orthorhombic NbW (Amm2), -0.8% uniaxial strain along [001]; r²SCAN; calculated band gap: 0.00 eV
monoclinic MoV3O8 (P2/m); PBEsol; density of states within about 0.4 eV of the Fermi level: 0.537 states/eV per atom; spin polarisation near the Fermi level: 48.30 %; largest spin moment on one atom: 1.207 μB
monoclinic RhCoRu2Ni2 (Cm), at 16 GPa; PBEsol; net moment: 0.27 μB per atom
trigonal Nb2C (P-3m1); rev-vdW-DF2; density of states within about 0.2 eV of the Fermi level: 0.458 states/eV per atom; mean Fermi velocity: 2.960 10⁵ m/s